Calculated properties

* MgBe4Se5 in I-4, element: Mg: r2SCAN+rVV10, harmonic r2SCAN wavenumber of the lowest Γ-point optical phonon (negative when imaginary) 119 cm⁻¹, maximum Γ-point phonon frequency ω_max (r²SCAN, no non-analytic term correction) 535 cm⁻¹, softest cell-doubling zone-boundary phonon in r2SCAN (imaginary frequencies given as negative) 74 cm⁻¹, frequency of the leading phonon instability in r²SCAN (negative, 0 if no mode is unstable) 0 cm⁻¹, maximum phonon frequency (r2SCAN) 571 cm⁻¹, mean phonon wavenumber at the r²SCAN level 293 cm⁻¹